Simulation summary

We ran HSE06 on AgNbSeS2 in Cmc2_1, orthorhombic (remark: doubtful: it includes the strain energy of another functional's geometry) and found that its energy of mixing from AgNbSe3 and AgNbS3 in the Cmcm structure is 3.563 meV/atom.